- gas-phase ligand exchange Cu(hfac)(cod) + AlH3 → CuH(cod) + AlH2(hfac), cod: 1,5-cyclooctadiene, hfac: hexafluoroacetylacetonate: ωB97X-D3(BJ) 298 K reaction entropy at 1 bar 33.1 J/(mol K), zero-point energy correction to the reaction enthalpy 5.0 kJ/mol
- the gas-phase reaction RhCl(PF3)2 + H2 → RhH(PF3)2 + HCl: PBE0-D3(BJ) (remark: not checked against measurements) entropy of reaction, ΔS_rxn (T = 298 K, P = 1 bar) 36 J/(mol K)
- homogeneous gas reaction SiH3N(CH3)2 + SiHCl → CH3N(CH3)SiH2SiH2Cl (bond insertion): ωB97X-D3(BJ) 298 K reaction entropy at 1 bar -163.2 J/(mol K), zero-point energy correction to the reaction enthalpy 10.1 kJ/mol
- bimolecular gas-phase exchange SiH2I2 + TiCl4 → SiHClI2 + TiHCl3: ωB97X-D3(BJ) 298 K reaction entropy at 1 bar 20.9 J/(mol K), zero-point energy correction to the reaction enthalpy -4.0 kJ/mol
- the gas-phase ligand exchange ReF6 + AlH3 → ReHF5 + AlH2F: ωB97X-D3(BJ) 298 K reaction entropy at 1 bar 36.1 J/(mol K), zero-point energy correction to the reaction enthalpy 9.0 kJ/mol
- the gas-phase ligand exchange MoF6 + In(CH3)3 → Mo(CH3)F5 + In(CH3)2F: ωB97X-D3(BJ) 298 K reaction entropy at 1 bar 4.1 J/(mol K), zero-point energy correction to the reaction enthalpy 6.2 kJ/mol
- bimolecular gas-phase exchange Ti(CH3)Br3 + Al(CH3)3 → Ti(CH3)2Br2 + Al(CH3)2Br: ωB97X-D3(BJ) 298 K reaction entropy at 1 bar 17.3 J/(mol K), zero-point energy correction to the reaction enthalpy -1.4 kJ/mol
- bimolecular gas-phase exchange Ir(CH3)3F3 + Al(CH3)3 → Ir(CH3)4F2 + Al(CH3)2F: ωB97X-D3(BJ) 298 K reaction entropy at 1 bar 0.3 J/(mol K), zero-point energy correction to the reaction enthalpy 5.4 kJ/mol